First-principles data

Task: estimate the DFT (PBEsol) result for the point defect Ag$_\text{Mg}$ (next to 3 In, 3 Ir, 4 Mg and 1 Ni) in Mg$_4$IrNiIn$_2$ (#187) (on 1 of 16 sublattice sites).
Answer: substitution energy 0.22 eV